Calculated properties

N12 run on stannite-type CZGeSe, Si substituting for Se (SiSe), 1-in-16 replacement (remark: doubtful: it includes the strain energy of another functional's geometry) finished: energy of substitution = 2.35 eV